Calculated properties

When Hf12N4SiZn12 (F-43m) (without spin polarization) is calculated with r2SCAN meta-GGA, the formation enthalpy is -0.67 eV atom⁻¹. When alpha-AgGaO2 (R-3m) is calculated with r2SCAN meta-GGA, the formation enthalpy is -1.41 eV atom⁻¹.